Computed values

- reconstructed β-Si3N4(0001) without any termination, one impact of a neutral 25 eV H atom, incident along the normal, aimed at a point 0.1 Å from the highest Si atom, on a line that passes 0.10 Å from Si 0.6 Å below the top and 1.66 Å from N at the top, slab at 0 K, depths below the host's highest atom, negative above it: r²SCAN molecular dynamics (remark: the pseudopotentials make the closest collision's repulsion too low; one trajectory, not a mean) shortest projectile–atom distance in the 0.1 fs snapshot 2.97 Å, shortest projectile–atom distance in the 1 fs snapshot 2.44 Å, shortest projectile–atom distance in the 1.9 fs snapshot 1.81 Å, shortest projectile–atom distance in the 2.9 fs snapshot 1.19 Å, shortest projectile–atom distance in the 4 fs snapshot 0.69 Å, shortest projectile–atom distance in the 4.6 fs snapshot 0.83 Å
- NH2/H-terminated Si(100)-(2×1) (one of each per dimer, all NH2 on the same side of the dimer row), band of the Si-N stretch of NH2 bonded to Hf and Si (one mode per cell) at the reacting site after the step N-H* + Hf(NEtMe)4 → N-Hf(NEtMe)3* + HNEtMe, 1.2 nm² cell: r²SCAN+rVV10 (remark: the product may have lower forms) mean internuclear distance r of the bonds taking part in the stretch 1.797 Å, Cartesian force constant of the bonded pair projected onto the bond axis 14.3 eV/Å²
- Ir(hfac)(CO)2 + SiH4 → IrH(SiH3)(hfac)(CO)2 (gas phase, oxidative addition), hfac: hexafluoroacetylacetonate: ωB97X-D3(BJ) Hirshfeld charge of Ir in the first reactant 0.10 e, d(Si–H) of the reacting bond in the second reactant 1.48 Å, Mayer's bond order for the reacting silicon-hydrogen bond in the second-listed reactant 0.96, q_Hirshfeld(Si) in reactant 2 0.29 e
- interstitial In in amorphous Y2O3, charge +1, Fermi level at mid-gap, mean over cells' lowest sites: HSE06 on r²SCAN geometries (remark: not checked against measurements; a learned potential made the glass; the glass settled further in some cells) solution energy relative to a free indium atom -1.91 eV
- the reaction NH3* + I* → NH2* + HI* on Mo(321) precovered with 6.3 I per nm², 1.11 nm² cell: rev-vdW-DF2 (remark: not checked against measurements; an adsorbed state may be short-lived) reaction energy with each species adsorbed separately 1.16 eV
- hydroxylated monoclinic ZrO2(001), with 7.5 bridging OH per nm², after replacing 1.9 OH per nm² by Br, reaction OH(surface) + HBr(g) → Br(surface) + H2O(g), 1.07 nm² cell: HSE06//r²SCAN+rVV10 (remark: not checked against measurements) average ΔE of reaction over the coverage range from zero to the present coverage -0.03 eV, coverage-averaged reaction energy, 0.9 nm⁻² → this coverage -0.10 eV
- amorphous In-Ga-Zn oxide (In:Ga:Zn = 2:1:3), O atom (of those within 4 Å) whose 1s level changes most at an O vacancy holding one H (charge -1; with two electrons trapped on metals): HSE06 ΔSCF on r²SCAN geometries (remark: not checked against measurements; a learned potential made the glass; most sites may ionize in a larger cell; some sites aren't minima in HSE06; some sites include a lasting rearrangement of the glass; most sites are probably less stable than at charge +1) dispersion (1 s.d.) of oxygen 1s core-level shifts among 25 sites 0.44 eV
- interstitial H in amorphous In-Si oxide (In:Si = 14:1), 152-atom sample no. 3, Fermi level at the conduction band minimum, against ½H2: HISS (remark: a learned potential made the glass; the activation energy is too high, to judge by measurements on In-Ga-Zn oxides) E_f + E_m (lowest formation energy, long-range migration barrier), q = +1 0.10 eV
- m-HfO2, Zr_Hf–N_i complex, charge +2, spin 1/2, about C1 symmetry, nucleus: O with 3 Hf at 2.08 to 2.26 Å and 1 Zr at 2.20 Å, 2.42 Å from the atom with the most spin: HSE06 hybrid DFT p-orbital spin population in the atom's PAW sphere 0.016 electrons
- amorphous Ga-Zn-O with Ga:Zn = 1:1, O atom (bonded to 3 Ga at 1.89 to 1.94 Å), defect-free, quenched sample 8: HSE06 on r²SCAN geometries (remark: such values missed their lab check; a learned potential made the glass) NQCC C_Q for ¹⁷O 6.44 MHz
- H adatom on a freestanding TiS3 monolayer: r²SCAN+rVV10 with spin–orbit coupling (remark: a carrier spreads over the cell; the same atoms are lower as another defect; such values missed their lab check) transition level ε(0/-) measured from the VBM 0.68 eV, transition level ε(0/-) measured down from the CBM -0.16 eV, position of the 0/-1 defect transition level relative to E_vac -4.91 eV
- Zn at the Σ19 (331)[1-10] symmetric tilt grain boundary in fcc Cu, substituting for Cu, 0.9 solute atoms per nm²: PBEsol + Landauer transport (remark: the same calculation in r2SCAN missed its lab check on pure metals' clean boundaries; may not be converged) excess specific resistance relative to the clean boundary 0 fΩ m², RA 0.252 fΩ m², average electron reflection coefficient 22.6 %, conductance per area from the Landauer formula 0.8963 ×10¹⁵ S/m²
- bare β-Ga2O3(010), surface Ga atom (bonded to 4 O; 0.7 Å below the adsorbate-free surface's top heavy atom) beside reacted H2 (split into H (on Ga) and H (on O)), coverage 0.73 per nm²: PBEsol ΔSCF on r²SCAN+rVV10 geometries (remark: its lab check passed, but had no case like this; the surface is metastable, as it has a lower form; its calibration, in a metal, may not carry over; other products may be lower) Ga 2p3/2 binding energy (referenced to the vacuum level of the adsorbate-free surface, calibrated to one measured line) 1123.81 eV
- bulk ZnSe (F-43m) in which Cu substitutes for 6.25% of the Zn (N_Cu = 1.4×10²¹ cm⁻³), periodic array of neutral dopants, at the undoped r2SCAN lattice, no spin-orbit coupling: HSE06 on r²SCAN geometries (remark: not checked against measurements) change in energy with doping of the lowest level split from the top of the valence band, for minority spin -0.503 eV, spectral weight of the lowest VBM-derived level (minority spin) 19 %, doping-induced shift of the second-lowest level of the split valence band edge (minority spin) 0.378 eV, spectral weight of the second-lowest minority-spin level derived from the valence-band edge 79 %
- rearranged form of amorphous Al2O3 with OH, then modified (added HCl: 0.9 per nm²), recoil ejection of Cl from the surface, kick along the outward normal to the Cl atom, which has 1 Cl-Al bond to the surface and lies 0.34 Å below the highest atom, 1.11 nm² cell at 0 K: r²SCAN molecular dynamics (remark: not checked against measurements; it probably comes clear as an ion, and the cost of making it neutral is counted; a learned potential made the glass; from the kinematics of one elastic head-on hit from behind, so not a sputtering threshold) minimum incident He ion energy to reach the recoil threshold 17.1 eV, minimum incident Ne ion energy to reach the recoil threshold 6.73 eV, minimum incident Ar ion energy to reach the recoil threshold 6.24 eV, minimum incident Kr ion energy to reach the recoil threshold 7.45 eV, minimum incident Xe ion energy to reach the recoil threshold 9.29 eV, threshold electron energy for knock-on ejection 92.2 keV
- pristine (010) facet of Pnma NiSi (smallest lattice constant b), C atom (bonded to 3 H and C; one of 4 alike) of intact adsorbed Zr(NEtMe)4, coverage 0.44 per nm²: r²SCAN ΔSCF on r²SCAN+rVV10 geometries (remark: its lab check passed, but had no case like this; the thin slab distorts; the surface is metastable, as it has a lower form; partly dissociated, with a bond stretched by over 18%) C 1s BE (vs. E_F, one-point calibration to experiment) 284.64 eV
- (101) surface of α-cristobalite SiO2 with 4.9 Q³ silanols/nm², band of the bend of OH bonded to Si (the lower in wavenumber of 2 such; 2 modes per cell) at the reacting site before the step O-Ru(C5H5)* + HCOOH → O-Ru(O2CH)* + CpH (earlier: RuCp2 binds at O-H and loses Cp as CpH), 1.6 nm² cell: r²SCAN+rVV10 (remark: such values missed their lab check in r2SCAN+rVV10) intensity-weighted mean harmonic frequency 987 1/cm, vibrational wavenumber in the harmonic approximation with hydrogen exchanged for deuterium 766 1/cm
- shorted capacitor of wurtzite Al0.67Sc0.33N (0001) on Ti-ended TiN(111) and under W(110), 8 cation planes thick, ordered alloy with zigzag chains of the rarer cation, rock-salt TiN and bcc W strained to fit the film, abrupt single-domain model, polarized away from the top interface: PBEsol with a finer k-mesh on r²SCAN+rVV10 geometries (remark: the same calculation in HSE06 missed its lab check; the bottom electrode is strained by up to 5.6%) conduction-band offset from the electrode Fermi level (P away from the interface) 0.81 eV, n-type Schottky barrier with polarisation pointing towards the interface 1.51 eV, hole injection barrier at the electrode from which the polarization points away 2.09 eV, depth of the valence-band maximum below the electrode Fermi level (P toward the interface) 1.39 eV
- outward diffusion of F at the N-terminated ε-TaN(10-11) surface, 1.2 F atoms/nm², from its most stable site 2.15 to 4.3 Å deep to that up to 2.15 Å deep: r²SCAN+rVV10 on rescaled rev-vdW-DF2 geometries (remark: not checked against measurements; the saddle leads to a state with a displaced host atom) overall activation barrier E_a (not ZPE-corrected) 2.79 eV
- near-interface V_O–H defect in the m-HfO2(001)/a-SiO2 stack, 0.6 Å into the amorphous SiO2 from interface 1: HISS (remark: one site in one model; a metastable level in HSE06; its rebonding leaves an atom further out short of a bond; the same calculation in HSE06 missed its lab check) (0/-1) charge transition level above the VBM of monoclinic HfO2 5.25 eV
- wurtzite ZnO (space group P63mc), N on O's site next to Na on Zn's site, charge +2, spin 1, about C1 symmetry, nucleus: O with 4 Zn at 1.93 to 1.98 Å, 3.15 Å from the atom with the most spin: r²SCAN on HSE06 geometries (remark: in a test radical the isotropic part was over 25% off the all-electron value) isotropic hyperfine interaction with the oxygen-17 nucleus -4.52 MHz, ¹⁷O anisotropic hfi parameter (A∥ − a)/2 -1.71 MHz
- amorphous mixed oxide of indium, gallium and zinc in the atomic proportions 3:2:1, Ga atom (neighbours O at 1.87, 1.93, 1.94 and 1.95 Å; H at 1.78 Å; nearest metal Ga at 3.02 Å; 1.78 Å from the defect) at an O vacancy holding two H (charge 0; as two H on metals; the missing O was bonded to 2 In, 1 Ga and 1 Zn; nearest metals Zn at 1.7 Å, Ga at 2.0 Å, In at 2.8 Å, In at 2.8 Å and In at 3.2 Å): LAK on r²SCAN geometries (remark: such values missed their lab check; a learned potential made the glass; includes a lasting rearrangement of the glass) C_Q (e²qQ/h) of ⁷¹Ga 20.3 MHz, quadrupolar asymmetry 0.39
- hexagonal GaN, Li_Ga–Zn_Ga complex, charge -1, spin 1, about Cs symmetry: PBEsol on HSE06 geometries total gallium spin population 0.01 electrons, total lithium spin population 0.04 electrons, total nitrogen spin population 1.91 electrons, total zinc spin population 0.04 electrons
- cubic BN, C_B–H_i complex, charge -1, spin 1/2, about Cs symmetry, nucleus: H with 1 C at 1.03 Å, part of the defect, 1.03 Å from the atom with the most spin: PBEsol on HSE06 geometries (remark: this charge is never the stable one) isotropic ¹H HFCC a_iso 10.0 MHz, axial component b of the ¹H hyperfine tensor (with A∥ = a + 2b) 16.2 MHz, ∫(ρ↑ − ρ↓) dV over the atom's Voronoi cell 0.017 electrons
- bare iridium (111) substrate, band of the symmetric Ir-Al stretch of Al bonded to two C and three Ir (one mode per cell) at the reacting site before the step Cl* + AlMe2* → AlMe2Cl (earlier: AlMe2Cl monomer dissociates at its bond to Cl), 1.0 nm² cell: DFT (PBEsol) (remark: not checked against measurements) integrated IR absorption intensity per cell, polarised along the surface normal 4.2 km/mol
- perovskite cell of 8 BaTiO3 units with co-substitution of 4 Ba by Sr and 4 Ti by Zr, one quasi-random cell, stress-free, space group P1, pseudocubic axes a ≤ b ≤ c: DFT (PBEsol) (remark: not checked against measurements; includes local shifts around the defects) mean polar displacement Δ_Ti along a 0.065 Å, average b-axis polar displacement of titanium atoms 0.071 Å, c component of the average Ti polar displacement 0.124 Å
- interstitial H in amorphous In-W-Zn oxide (In:W:Zn = 3:1:2), mean over O sites bonded to 1 Zn: r2SCAN meta-GGA (remark: a learned potential made the glass; not checked against measurements) energy relative to the mean O site, charge state +1 0.15 eV
- reaction Hf(N(CH3)2)3(Cp)* + H* → Hf(N(CH3)2)3* + CpH* on Si-terminated HfSi(210) (axes b < c < a): harmonic transition-state theory on rev-vdW-DF2 (remark: this method missed its lab check on barriers; the path may rise further; only an estimate, as no saddle converged) common logarithm of the rate constant of the forward reaction in s⁻¹ per site, at 200 °C and unit coverages 6.1, common logarithm of the rate constant of the forward reaction in s⁻¹ per site, at 300 °C and unit coverages 7.2, common logarithm of the rate constant of the forward reaction in s⁻¹ per site, at 400 °C and unit coverages 8.0, 300 °C reverse rate constant per site at unit coverages, log10(k/s⁻¹) 0.1
- amorphous Ga-Zn-O with Ga:Zn = 5:1, O atom (bonded to 3 Ga; 3.58 Å from the defect) at interstitial H (charge +1; as a hydroxyl; nearest metals Ga at 2.5 Å, Ga at 2.6 Å, Ga at 2.6 Å, Ga at 2.7 Å and Ga at 3.3 Å): r2SCAN meta-GGA (remark: such values missed their lab check; a learned potential made the glass; includes a lasting rearrangement of the glass) NQCC C_Q for ¹⁷O 4.91 MHz, quadrupolar asymmetry 0.45
- the gas-phase ion-pair formation e⁻ + Si(NMe2)3(OH) → Si(NMe2)2(OH)⁻ + NMe2⁺ (rearranged) + e⁻: B2GP-PLYP-D3(BJ)//ωB97X-D3(BJ) (remark: not checked against measurements) 0 K thermochemical threshold energy 8.98 eV
- cubic diamond (C), Ge_C–N_C complex, in its lowest form at each charge: r2SCAN meta-GGA transition level ε(+/0) measured from the VBM 2.94 eV, rate of change with pressure of E_T − E_V for the (+1/0) level 11 meV/GPa, pressure coefficient of E_C − ε(+1/0) -6 meV/GPa
- amorphous Ga-Zn-O with Ga:Zn = 2:1, Ga atom (bonded to 4 O at 1.84 to 1.86 Å) (the higher in coupling of 2 such), defect-free, quenched sample 3: r2SCAN meta-GGA (remark: such values missed their lab check; a learned potential made the glass) C_Q (e²qQ/h) of ⁷¹Ga 8.0 MHz, quadrupolar asymmetry 0.70